* Co4Ag5Cu3 [P3m1, No. 156], Fe_Cu defect (site 3 of 3), doped with 16.7% iron: GGA-PBEsol D(E) averaged from about 0.4 eV below to about 0.4 eV above EF 0.752 states/eV per atom, spin polarisation in the vicinity of the Fermi level -55.79 %, cell spin magnetic moment 15.97 μ_B, maximum spin magnetic moment on a single atom 2.629 μ_B
* 3C-aluminum nitride, Co_Al defect, doped with 6.25% cobalt: DD-RSH-CAM calculated energy gap between occupied and unoccupied states 2.948 eV, cell spin magnetic moment 4 μ_B, maximum spin magnetic moment on a single atom 3.225 μ_B
* Zr2TeSe3 [Pmn21]: r²SCAN0 calculated band gap 1.35 eV
* SnGeSiO6 [P312, No. 149], Li_i^{×} defect, 27-atom simulation cell, with respect to the elemental phases: DFT-LDA (remark: doubtful: it includes the strain energy of another functional's geometry) defect formation enthalpy ΔHf -0.54 eV
* CdAl4As4S [R3m], Zn substituting for Al (site 3 of 4), 1 in 16: GGA-PBEsol (remark: doubtful: the moment doesn't fit the electron count, so bands are partly filled on this k-mesh) cell spin magnetic moment 0.556 μ_B, maximum spin magnetic moment on a single atom 0.076 μ_B
* SnSb2Te4 [C2/m, No. 12]: r²SCAN0 calculated band gap 1.27 eV
* Hg2Zn4S5Se [P3m1, No. 156], Ga_Hg defect (site 1 of 2), 1/6 substitution: HSE calculated energy gap between occupied and unoccupied states 0.000 eV
* Sb2SSeTe [C2/m, No. 12], freestanding sheet, N = 2 layers: HISS electron affinity 4.61 eV
* TaPd9Ga2 [P4/mmm, No. 123], Ga_Ta^{×} defect, 48-atom simulation cell, with respect to the elemental phases: HSE (remark: doubtful: it includes the strain energy of another functional's geometry) defect formation enthalpy ΔHf 0.36 eV
* Cu3Nb2O8 [P-1], Au substituting for Cu (site 1 of 2), 1 in 6: GGA-PBEsol (remark: not the ground state; doubtful: two programs disagree under PBEsol) D(E) averaged from about 0.4 eV below to about 0.4 eV above EF 0.239 states/eV per atom, spin polarisation in the vicinity of the Fermi level -59.72 %, cell spin magnetic moment 3.999 μ_B
* HBiSe2O6 [Cc], sheet, 3 layers: DFT-LDA average electron effective mass 1.43 m_0
* Hf4ZrC2N3 [C2/m], (100) surface, 18.6 Å film: GGA-PBEsol work function 3.78 eV
* (110)-oriented ordered Hf0.2Ti0.8C surface [I4/mmm, No. 139], film thickness 6.6 Å: r²SCAN mean NN distance 2.130 Å, extent of the slab's atomic coordinates along the surface normal 4.559 Å, minimum atomic pair distance r_min 2.072 Å
* MoAlSb [I4mm, No. 107]: HSEsol D(E) averaged from about 0.2 eV below to about 0.2 eV above EF 0.054 states/eV per atom
* ordered AlAs0.25Sb0.75 [I-42m, No. 121], v_Sb^{×} defect (site 2 of 3), 32-atom simulation cell, with respect to the elemental phases: DFT-LDA (remark: doubtful: it includes the strain energy of another functional's geometry) defect formation enthalpy ΔHf 3.84 eV
* ordered Sr0.5Ca0.5Ga2O4 [Imm2, No. 44], F_i^{×} defect, supercell of 28 atoms: PBEsol+D3(BJ) cell spin magnetic moment 1 μ_B, maximum spin magnetic moment on a single atom 0.410 μ_B